Simulation summary

Within GGA-PBEsol, Cd2AsI (P-6m2) is found to have a DOS within ~0.2 eV of EF of 0.254 states/eV per atom and a mean Fermi velocity ⟨vF⟩ of 5.175 10⁵ m/s.

NbMoN2 (P63/mmc) was studied in GGA-PBEsol, where its DOS within ~0.2 eV of EF equals 0.332 states/eV per atom.

FeCoPt2 (Fm-3m) was studied in r²SCAN (remark: not the ground state), where its DOS within ~0.2 eV of EF equals 0.669 states/eV per atom, its mean Fermi velocity ⟨vF⟩ equals 4.292 10⁵ m/s, its spin polarization near the Fermi level equals -63.19 % and its largest on-site spin moment equals 3.284 Bohr magnetons.

B27 TiSi (pressurized to 5 GPa) was studied in GGA-PBE, where its DOS within ~0.2 eV of EF equals 0.297 states/eV per atom.

rock salt YS was studied in WC, where its DOS within ~0.2 eV of EF equals 0.444 states/eV per atom and its mean Fermi velocity ⟨vF⟩ equals 8.924 10⁵ m/s.

Within PW91, Co2CuAl (P3m1) is found to have a DOS within ~0.2 eV of EF of 0.855 states/eV per atom, a mean Fermi velocity ⟨vF⟩ of 2.703 10⁵ m/s, a spin polarization near the Fermi level of -57.37 % and a largest on-site spin moment of 1.754 Bohr magnetons.

Within GGA-PBE, V2CrFe (P4/mmm) is found to have a DOS within ~0.2 eV of EF of 0.650 states/eV per atom and a mean Fermi velocity ⟨vF⟩ of 2.337 10⁵ m/s.

Ni2AgSn (F-43m) was studied in GGA-PBE, where its DOS within ~0.2 eV of EF equals 0.632 states/eV per atom, its mean Fermi velocity ⟨vF⟩ equals 5.635 10⁵ m/s, its ħω_p (directional average) equals 6.085 eV and its direction-averaged resistivity scaling figure of merit (ρ0λ) equals 7.881 10⁻¹⁶ Ω m².

Measurements on unstrained CoFe (Pm-3m) find an ordered moment of 2.8 μB (for Fe, ordered alloy, approximate, neutron diffraction and magnetization). Within r²SCAN, B2 CoFe (Pm-3m) (-2.4% biaxial strain in the (001) plane) is found to have a DOS within ~0.2 eV of EF of 0.377 states/eV per atom, a mean Fermi velocity ⟨vF⟩ of 6.299 10⁵ m/s, a spin polarization near the Fermi level of -32.37 % and a largest on-site spin moment of 3.003 Bohr magnetons.

TiF (P4_2/mmc) (pressurized to 10 GPa) was studied in GGA-PBEsol, where its DOS within ~0.2 eV of EF equals 0.971 states/eV per atom.

Within DFT-LDA, CsCl-type TmCd (Pm-3m) is found to have a DOS within ~0.2 eV of EF of 5.290 states/eV per atom, a mean Fermi velocity ⟨vF⟩ of 0.711 10⁵ m/s, a spin polarization near the Fermi level of -88.68 % and a largest on-site spin moment of 1.226 Bohr magnetons.

NbTaSe2Te2 (P-6m2) (pressurized to 3 GPa) was studied in PBE+D3(BJ), where its DOS within ~0.2 eV of EF equals 1.051 states/eV per atom.